Simulation summary

rVV10 predicts that PbZnTe2 (space group P3m1) has a lowest ω_opt(Γ) (< 0 if imaginary) of 16.38 cm-1.
DFT-PBEsol gives ordered In0.75Al0.25Sb0.25As0.75 (space group Amm2) a mean atomic volume of 28.4 A^3/atom.
DFT-HSE06 predicts that an iridium-for-cobalt substitution (site 1 of 3) in Co7Rh (space group P-6m2) (1 in 21) (remark: doubtful: the cell isn't fully relaxed) has a substitutional energy of -1.11 eV.
r2SCAN+SOC predicts that neutral antisite scandium on the antimony sublattice in Sc2Ba2Sb2P (space group I4/mmm) (35-atom cell) has a DOS near E_F (about ±0.4 eV) of 0.848 states/eV per atom.
DFT-HSE06 predicts that Ir4Ta2ScYSb2P2 (space group Pm) has a theoretical E_gap of 1.19 eV.
DFT-r2SCAN gives a nitrogen-for-oxygen substitution (site 1 of 3) in WO3 (tungstia) (space group Pbcm) (1 in 24) a substitutional energy of 4.84 eV.
DFT-r2SCAN predicts that a neutral nitrogen interstitial defect in CuAg6 (space group R-3) (28-atom cell) has a DOS near E_F (about ±0.4 eV) of 0.256 states/eV per atom.
DFT (LDA) predicts that the neutral zinc vacancy (site 1 of 7) in ordered Hg0.125Zn0.875S0.875Te0.125 (space group Pm) (32-atom cell) has a largest single-site spin moment (m_max) of 0.000 μB.
DFT-r2SCAN predicts that a neutral Si vacancy in Hf5C3Si2 (space group C2/m) (30-atom cell) has a mean outward relaxation of the nearest neighbours around the defect of -0.022 Å and a maximum host-atom displacement Δr_max of 0.074 Å.
r2SCAN+D3(BJ) predicts that a 2D sheet of ordered W0.2Mo0.8Se2 (space group Cm) (2 layers) (remark: doubtful) has an EA of 3.99 eV.
HSE12s predicts that the (010) surface plane of SrTiO3 (strontium titanium trioxide) (space group P21/m) (3.8 Å film) has a theoretical E_gap of 5.29 eV. When bulk SrTiO3 (perovskite, Pm-3m) is measured, the band gap is 3.1 eV (indirect).
DFT-HSE06 predicts that Ge substituting for As in In4P3As (space group Pmm2) (1 in 4) has a theoretical max. energy gap near E_F of 0.820 eV and a theoretical HOMO-LUMO energy gap ΔE_HL of 0.000 eV.
DFT-r2SCAN gives the neutral selenium vacancy (site 1 of 2) in SnSSe (space group R3m) (24-atom cell, from the pure elements) an E_f of 1.37 eV.
DFT-r2SCAN gives SnMg4Te4Se (space group Cm) a direction-averaged hole mass m_h (harmonic mean) of 1.153 m_e and an alloy formation enthalpy from the Imm2 parent compounds Mg4SnTe5 and Mg4SnSe5 of -4.625 meV/atom.
HSE12+SOC predicts that the (11-20) surface plane of ordered GaP0.5Sb0.5 (space group P3m1) (6.1 Å film) has a theoretical E_gap of 1.33 eV.
rev-vdW-DF2 gives SnGeO2 (space group Pc) a ΔE_f of -1.39 eV per atom.
DFT-PBEsol predicts that a (110) film of Au2Al (about 8 Å thick) has a cell length a of 4.249 Å, a b of 6.009 Å, an average nearest-neighbor distance of 2.565 Å and a thickness t measured between outermost atomic centres of 6.399 Å.
DFT-HSE06 gives the (010) surface plane of Cu5PtSc6 (space group Cmmm) (20.5 Å film) a DOS near E_F (about ±0.2 eV) of 0.543 states/eV per atom.
SevenNet-0 (machine-learned potential) gives ScLaO2Se (space group Cmcm) a mean atomic volume of 18.4 A^3/atom.
DFT-HSE06 gives the (11-20) surface plane of Al3Cu3Pt4 (space group P3m1) (8.3 Å film) a DOS near E_F (about ±0.2 eV) of 0.245 states/eV per atom.
DFT (LDA) predicts that the (100) surface plane of In2ZnAg4 (space group C2/m) (11.9 Å film) (remark: doubtful) has a DOS near E_F (about ±0.2 eV) of 0.427 states/eV per atom.
DFT-r2SCAN gives the (100) surface plane of CoLaGe3 (space group I4mm) (4.3 Å film) a work function of 4.15 eV.
HSE12s gives Sr2Ba2LiB3N6 (space group Fmmm) a theoretical E_gap of 3.34 eV.
DFT-r2SCAN predicts that an oxygen-for-carbon substitution (site 3 of 3) in Ta3Zr2C5 (space group R-3m) (6.67% O) has a DOS near E_F (about ±0.4 eV) of 0.224 states/eV per atom.